Calculated properties

1. aqueous cleavage of the Si-Si bond of SiH(OH)-SiH2 in the ring SiH(OH)(SiH2)4 (a cluster model of amorphous silicon) by HF2⁻, with 3 extra explicit water molecules and 1 M etchant, via an associative route: LC-ωPBE-D3(BJ)/SMD//B3LYP-D4 (remark: this method missed its lab check) free energy of activation ΔG_act (25 °C, max. rise from reactants or any prior minimum) 71.2 kJ/mol, log₁₀(k_TST/s⁻¹) per bond (25 °C, [etchant] = 1 M) 0.3
2. aqueous oxidation of the Si-Si bond of SiH2(OH)-Si(GeH3)3 (a cluster model of SiGe) by HO2⁻, extra explicit H2O: 3, etchant: 1 mol/L, reaction type: multistep oxidation: r2SCAN-D4/SMD//B3LYP-D4 (remark: this method missed its lab check) free energy of activation ΔG_act (25 °C, max. rise from reactants or any prior minimum) 33.2 kJ/mol, log₁₀(k_TST/s⁻¹) per bond (25 °C, [etchant] = 1 M) 7.0
3. the aqueous cleavage of the Si-N bond of Si(NH2)2(OH)-NH2 (a cluster model of silicon nitride) by water, 3 further explicit waters, in pure water, associative path: r2SCAN-D4/SMD//B3LYP-D4 (remark: this method missed its lab check; ωB97M-V's Si-N barriers are far below those from measured etch rates) free energy of activation ΔG_act (25 °C, max. rise from reactants or any prior minimum) 39.0 kJ/mol, log10 of the Eyring rate constant per bond (s⁻¹) in pure water at 25 °C 6.0
4. the aqueous cleavage of the Si-C bond of Si(CH3)3-CH3 (a cluster model of a low-k organosilicate) by water, 3 further explicit waters, in pure water, an alternative to the lowest path found, direct path with no adduct: LC-ωPBE-D3(BJ)/SMD//B3LYP-D4 (remark: this method missed its lab check) free energy of activation ΔG_act (25 °C, max. rise from reactants or any prior minimum) 238.6 kJ/mol
5. acid hydrolysis of the Si–C bond in Si(OH)₃-CH₂SiH₃ (a cluster model of SiC or SiCO) by H₃O⁺ in aqueous solution, 1 further explicit water, etchant at 1 mol/L, dissociative path: PBE0-D3(BJ)/SMD//B3LYP-D4 (remark: this method missed its lab check; with so few waters the separated reactants lie too high, so the etchant seems too reactive) free energy of activation ΔG_act (25 °C, max. rise from reactants or any prior minimum) 143.2 kJ/mol, log₁₀(k_TST/s⁻¹) per bond (25 °C, [etchant] = 1 M) -12.3
6. Si nitride Si-N scission by HCl (Si(OH)₃-N(SiH₃)₂ cluster, aqueous phase), extra explicit H2O: 3, etchant: 1 mol/L, preassociated, mechanism: associative, path: alternative to lowest found: ωB97M-V/C-PCM//B3LYP-D4 (remark: this method missed its lab check; ωB97M-V's Si-N barriers are far below those from measured etch rates) free energy of activation ΔG_act (25 °C, max. rise from reactants or any prior minimum) 56.7 kJ/mol
7. breaking of the Ge–Cl bond in Ge(OH)₃-Cl by aqueous OH⁻, with 3 extra explicit water molecules and 1 M etchant, via an associative route: PBE0-D3(BJ)/SMD//B3LYP-D4 (remark: this method missed its lab check) free energy of activation ΔG_act (25 °C, max. rise from reactants or any prior minimum) 39.3 kJ/mol, log₁₀(k_TST/s⁻¹) per bond (25 °C, [etchant] = 1 M) 5.9
8. rupture of the Si–O bond of Si(OH)₂F-OSiH₃ (a molecular model of SiO₂) by F⁻-assisted water attack in aqueous medium, with 3 extra explicit water molecules and 1 M etchant, via an associative route: DLPNO-CCSD(T)/CBS//B3LYP-D4 plus ωB97M-V/SMD solvation (remark: this method missed its lab check) free energy of activation ΔG_act (25 °C, max. rise from reactants or any prior minimum) 46.4 kJ/mol, log₁₀(k_TST/s⁻¹) per bond (25 °C, [etchant] = 1 M) 4.7